{"formula": "Cl/Cu(111) at a coverage of 18.2 atoms/nm²", "case": "recoil ejection of CuCl from the surface, kick along the outward normal to the group CuCl as a whole with ligands that it shared with its neighbours, which has 1 Cu-Cu, 3 Cu-Cl and 2 Cl-Cu bonds to the surface and whose Cu lies 1.75 Å below the highest atom, 0.66 nm² cell at 0 K", "xc": "DFT (r2SCAN)", "avg. Bader charge (bonded Cl neighbors, pre-kick) [e]": -0.54, "avg. Bader charge (bonded Cu neighbors, pre-kick) [e]": 0.66}
{"formula": "a-Ga2O3", "case": "Ga atom (bonded to 4 O; 2.31 Å from the defect) at an O vacancy with one H 2.1 Å away (charge -1; as H on metal; the missing O was bonded to 3 Ga; the metals nearest to the vacant site are Ga at 1.4 Å, Ga at 1.6 Å, Ga at 2.2 Å, Ga at 3.2 Å and Ga at 3.6 Å)", "xc": "DFT (r2SCAN)", "remark": "not checked against measurements; a learned potential made the glass; metals trap two of the electrons; without the cell's charged background, about 0.2 eV higher per unit of positive charge; with the core hole its sign may differ", "ΔE_B(Ga 1s, initial state) with respect to the pristine-film Ga average [eV]": 0.10, "initial-state ΔBE(Ga 1s) vs. the same atom without the defect [eV]": -0.02}
{"formula": "amorphous In-Ga oxide (In:Ga = 1:5)", "case": "O atom (bonded to 1 In and 2 Ga; 2.74 Å from the defect) at interstitial H (charge +1; as a hydroxyl; nearest metals Ga at 2.4 Å, In at 2.6 Å, Ga at 2.7 Å, Ga at 2.9 Å and Ga at 3.0 Å)", "xc": "DFT (r2SCAN)", "remark": "not checked against measurements; a learned potential made the glass; without the cell's charged background, about 0.2 eV higher per unit of positive charge; with the core hole its sign may differ", "ΔE_B(O 1s, initial state) with respect to the pristine-film O average [eV]": 0.63, "initial-state ΔBE(O 1s) vs. the same atom without the defect [eV]": -0.02}
{"formula": "Mn-doped β-Ga2O3 (C2/m, 8.33% of Ga sites substituted, 3.2×10²¹ cm⁻³)", "case": "periodic array of neutral dopants, site beside 6 O, at the undoped r2SCAN lattice, site symmetry m, no spin-orbit coupling", "xc": "LAK on r2SCAN geometries", "remark": "not checked against measurements; another form is close in energy, and other methods may prefer it", "VBM energy of the doped crystal relative to the pristine VBM, after alignment at the host cores [eV]": 0.006, "Bloch character retained by the valence band edge [%]": 86, "proportion of the VBM wavefunction residing on Mn [%]": 2.7, "E_v(minority spin) − E_v(majority spin) [eV]": 0.026, "E_C(doped) − E_C(undoped) with the host cores aligned [eV]": 0.205, "remaining spectral weight at the bottom of the conduction band [%]": 96}
{"formula": "amorphous In-Ga oxide (In:Ga = 2:1)", "case": "O atom (bonded to 1 In and 2 Ga; 2.93 Å from the defect) at interstitial H (charge +1; as a hydroxyl; nearest metals Ga at 2.4 Å, Ga at 2.4 Å, Ga at 2.4 Å, In at 2.8 Å and In at 2.9 Å)", "xc": "DFT (r2SCAN)", "remark": "not checked against measurements; a learned potential made the glass; without the cell's charged background, about 0.2 eV higher per unit of positive charge; with the core hole its sign may differ", "ΔE_B(O 1s, initial state) with respect to the pristine-film O average [eV]": 0.21, "initial-state ΔBE(O 1s) vs. the same atom without the defect [eV]": 0.25}
{"formula": "monoclinic HfO2", "case": "complex formed by interstitial copper and a lutetium-on-hafnium substitution, charge +2, atom: Cu with 4 O at 1.82 to 1.84 Å and 2 Hf at 2.57 to 2.58 Å, part of the defect", "xc": "DFT (r2SCAN)", "ground-state q_Bader(Cu) [e]": 1.13}
{"formula": "O vacancy with 2 added F atoms near the amorphous HfO2/amorphous In2O3 interface", "case": "1.3 Å into the amorphous In2O3 from interface 1", "xc": "hybrid DFT (HSE06)", "remark": "one site in one model; a nearby site is lower; a lower state of another sort isn't counted; a lower structure may be missing; not checked against measurements", "binding energy (positive if bound) relative to 2 separate atoms of interstitial F 5.8 Å into the amorphous In2O3, Fermi level at the VBM of amorphous In2O3 [eV]": 1.21, "E_bind (>0 if bound) with respect to 2 separate F_i at 5.8 Å inside a-In2O3, E_F at the a-In2O3 mid-gap [eV]": 1.21}
{"formula": "Mn-for-Ru substitution at the CSL interface of RuAl(110) and WC-type TaN(0001) (Ta-terminated)", "case": "one solute atom per 1.51 nm², matched at 6:10 surface cells, rotated by 24.7°, TaN strained by 1.6% and -0.5%", "xc": "DFT (r2SCAN)", "remark": "this method missed its lab check; an idealized interface, with no sites tried inside the TaN; the host has moments that may be an artifact; the conductor would break within itself first", "change in Griffith work of interfacial separation per solute atom (Rice-Wang, negative if embrittling), solute on the RuAl fracture surface [eV]": -0.66, "ΔW_sep (solute on the RuAl fracture surface) [J m-2]": -0.07}
{"formula": "non-crystalline ZrO2 layer over a non-crystalline Al2O3 underlayer", "case": "O atom (bonded to 4 Zr at 2.11 to 2.50 Å; 2.1 Å from the defect's centre; 4.4 Å into the amorphous ZrO2 from the interface) at an O vacancy (charge +2; 5.5 Å into the amorphous ZrO2 from the interface) in a stack", "xc": "PBEsol ΔSCF on HSE06 geometries", "remark": "atoms' shifts narrowly missed their lab check; one small model of the interface; includes a wider rearrangement of the stack", "O 1s core-level shift relative to the same atom in the defect-free structure [eV]": 0.35, "initial-state component of the O 1s CLS vs. the same atom in the defect-free cell [eV]": 0.48, "O 1s chemical shift due to final-state effects, relative to the same atom in the defect-free system [eV]": -0.13}
{"formula": "gas-phase reaction Ta(CH3)(NH2)2Cl2 + NH3 → Ta(NH2)3Cl2 + CH4", "xc": "CCSD(T)//ωB97X-D3(BJ)", "remark": "the same calculation in ωB97M-V missed its lab check on transition metals' reaction enthalpies", "enthalpy change from reactants to products at 298 K [kJ/mol]": -105.0}
{"formula": "A-type La2O3", "case": "complex formed by an yttrium-on-lanthanum substitution and a silicon-on-lanthanum substitution, charge 0, spin 1/2, about Cs symmetry, nucleus: Si with 4 O at 1.64 to 1.68 Å, 1 Y at 3.19 Å and 2 La at 3.24 Å, part of the defect, 3.19 Å from the atom with the most spin", "xc": "PBEsol on HSE06 geometries", "remark": "this charge is never the stable one; the isotropic part lacks core polarization", "A_iso(²⁹Si) [MHz]": -17.3, "²⁹Si anisotropic hyperfine parameter b (with A∥ = a + 2b) [MHz]": -0.25}
{"formula": "gas-phase ion-pair formation e⁻ + Sc(OH)(OEt)2 → Sc(OEt)2⁺ + OH⁻ + e⁻", "xc": "PBE0-D3(BJ)//ωB97X-D3(BJ)", "remark": "not checked against measurements", "0 K thermochemical limit for the reaction [eV]": 9.23}
{"formula": "amorphous indium gallium zinc oxide with an atomic ratio of In:Ga:Zn = 2:3:1", "case": "O atom (bonded to 2 In and 2 Ga; 3.03 Å from the defect) at interstitial H (charge +1; as a hydroxyl; nearest metals Ga at 2.4 Å, Ga at 2.7 Å, Ga at 2.7 Å, Ga at 3.4 Å and In at 3.5 Å)", "xc": "DFT (r2SCAN)", "remark": "such values missed their lab check; a learned potential made the glass", "¹⁷O NMR quadrupolar coupling parameter C_Q [MHz]": -3.80, "η (EFG)": 0.84}
{"formula": "fluorinated monoclinic HfO2(-111), with 18.3 F per nm²", "case": "top Hf atom (originally bonded to 6 F; already out on the surface, 6.3 Å from its lattice site) carrying 2 THF, in a rebuilt form of the surface, 1.31 nm² cell", "xc": "r2SCAN+rVV10", "remark": "the surface has many rebuilt forms, and lower ones may exist; the surface is metastable, as it has a lower form", "Bader charge q of the hafnium atom [e]": 2.87, "sum of the Bader charges of the ligands [e]": 0.25, "displacement of the Hf atom toward the vacuum [Å]": -0.07, "bond length from the Hf atom to its nearest bonded surface atom [Å]": 2.13, "number of bonds still linking the Hf atom to the surface": 3}
{"formula": "gaseous TiCp(OH)2", "case": "name: (cyclopentadienyl)dihydroxotitanium", "xc": "binary-encounter-Bethe (BEB) theory on G0W0 levels//ωB97X-D3(BJ)", "remark": "not checked against measurements", "50 eV total electron ionisation (EI) cross-section [Å²]": 18.7, "70 eV total electron ionisation (EI) cross-section [Å²]": 20.0, "100 eV total electron ionisation (EI) cross-section [Å²]": 19.7, "200 eV total electron ionisation (EI) cross-section [Å²]": 16.0, "500 eV total electron ionisation (EI) cross-section [Å²]": 9.59, "1000 eV total electron ionisation (EI) cross-section [Å²]": 5.87}
{"formula": "molecular O2 interstitial defect in amorphous GaZnO (Ga/Zn = 2/1)", "case": "at a site beside a void where it rests at charge 0 as a triplet O2 molecule, with O bonded to no metal, and O bonded to no metal, Fermi level at the conduction band minimum, against O2 gas", "xc": "HISS", "remark": "a learned potential made the glass; not checked against measurements, and a related check on crystals missed; without dispersion; one site in one model", "defect formation energy, q = 0 [eV]": 0.69, "defect formation energy, q = -1 [eV]": -0.68, "defect formation energy, q = -2 [eV]": -2.22}
{"formula": "non-crystalline In-Ga oxide of metal composition In:Ga = 3:1", "case": "O atom (bonded to 3 In and 1 Ga; 3.40 Å from the defect) at interstitial H (charge -1; as H on metal; nearest metals In at 1.8 Å, In at 1.9 Å, Ga at 2.8 Å, In at 3.1 Å and In at 3.4 Å)", "xc": "DFT (r2SCAN)", "remark": "not checked against measurements; a learned potential made the glass; usually not the lowest form at this charge; without the cell's charged background, about 0.2 eV higher per unit of positive charge; with the core hole its sign may differ", "ΔE_B(O 1s, initial state) with respect to the pristine-film O average [eV]": 0.35, "initial-state ΔBE(O 1s) vs. the same atom without the defect [eV]": -0.02}
{"formula": "CoAl", "sg": "Pm-3m, cubic", "case": "(211) cleavage, cut between atomic planes 1.15 Å apart, with Co and Al outermost on both sides", "xc": "DFT (r2SCAN)", "remark": "alternating moments, which are left out, would lower it", "decohesion stress at 0.15 Å opening without atomic relaxation [GPa]": 20.8, "decohesion stress at 0.3 Å opening without atomic relaxation [GPa]": 32.5, "decohesion stress at 0.45 Å opening without atomic relaxation [GPa]": 38.0, "decohesion stress at 0.6 Å opening without atomic relaxation [GPa]": 39.4, "decohesion stress at 0.8 Å opening without atomic relaxation [GPa]": 37.6, "decohesion stress at 1.05 Å opening without atomic relaxation [GPa]": 31.8}
{"formula": "Co", "sg": "Fm-3m", "case": "B step (close-packed, with a triangular microfacet) on the (111) surface, unreconstructed, one layer high, from the vicinal (775) surface with terraces 13.4 Å wide", "xc": "RPBE on rescaled PBEsol geometries", "remark": "the same calculation in r2SCAN+rVV10 missed its lab check", "step formation energy E_step per unit cell along the step [meV]": 376, "step line energy [meV/Å]": 149.9}
{"formula": "otherwise hydrogen-covered silicon (110) face", "case": "band of the antisymmetric B-H stretch of BH2 bonded to Ge (one mode per cell) at the reacting site after the step BH3(g) → BH2* + H* (at two bonded surface atoms (bare Ge and bare Ge)), 1.3 nm² cell", "xc": "rev-vdW-DF2", "remark": "the product may have lower forms", "mean internuclear distance r of the bonds taking part in the stretch [Å]": 1.198}
{"formula": "gas-phase protolysis Si(CH3)3(N(CH3)2) + CH3CH2OH → Si(CH3)2(N(CH3)2)(OCH2CH3) + CH4", "xc": "r2SCAN-D4//ωB97X-D3(BJ)", "remark": "the same calculation in ωB97M-V missed its lab check on activation energies", "enthalpy of activation at 298 K (singlet pathway, from separated reactants) [kJ/mol]": 160.9}
{"formula": "structural model 3 of SiO2 on (001)-oriented Si", "case": "Si vacancy (charge -2; 3.4 Å into the Si from the interface; nearest its centre are Si at 0.8 Å, Si at 2.1 Å and Si at 2.2 Å) in a stack", "xc": "PBEsol on HSE06 geometries", "remark": "atoms' shifts narrowly missed their lab check; one small model of the interface", "change in Si 2p binding energy on introducing the defect (initial-state model, single-atom value, highest among 3 kinds of site 3.8 Å from the defect centre) [eV]": -0.57, "initial-state shift in the 1s binding energy of one oxygen atom caused by the defect centered 4.0 Å away [eV]": -0.90, "initial-state shift in the 2p binding energy of one silicon atom caused by the defect centered 4.0 Å away [eV]": -0.63}
{"formula": "α-cristobalite SiO2(101) with 4.9 F per nm², then modified (O replaced by 2 F: 3.7 per nm²)", "case": "recoil ejection of OSiF3 from the surface, kick along the outward normal to the group OSiF3 as a whole, which has 1 O-Si bond to the surface and whose O lies 2.54 Å below the highest atom, 1.63 nm² cell at 0 K, one trajectory after a recoil of 13.1 eV", "xc": "r2SCAN molecular dynamics", "out-of-plane translational kinetic energy of the OSiF3 group at time 134.38 fs [eV]": 1.59}
{"formula": "reaction Ru(CH2CHCHCH2)(PhEt)* → Ru(cyclo[C(CHCH3)CHCHCHCHCH])(CH2CHCHCH2)* + H* on Ru(0001)", "case": "PhEt: ethylbenzene", "xc": "harmonic transition-state theory on optB88-vdW//rev-vdW-DF2", "remark": "the same calculation in rev-vdW-DF2 missed its lab check on barriers; an adsorbate's ring lies on the surface, and has nearly left its metal; the barrier may be far too high, as the path may not begin at the reactant's lowest pose", "log10 of the reverse rate constant in s⁻¹ at 300 °C, per site at unit coverages": -1.0}